Calculated properties

1. CaNbO3(OH) (No. 8): r2SCAN, static, by perturbation theory powder's static d 7.09 pm/V, largest static d for like polarisations 9.34 pm/V
2. Ge(TeO3)2 (No. 4): r2SCAN, static, by perturbation theory powder's static d 5.80 pm/V, static d for like polarisations in the best direction 7.56 pm/V
3. KCdAs3O6 (No. 143): r2SCAN, static, by perturbation theory powder's static d 11.03 pm/V, static d for like polarisations in the best direction 16.04 pm/V